First-principles data

compound; space group; system; method; surface energy [J/m2]
tetragonal TaZrC₂; P4/mmm; (110) face, 6.9 Å thick film; DFT-PBE; 1.42
rhombohedral PtTe; R3̄m; (112̄0) face, 7.9 Å thick film; PET-MAD-S 1.6 (machine-learned potential); 0.88